formula, symmetry, method, electron effective mass [m₀]
NaBiSe2, R-3m, DFT-PBE, 0.17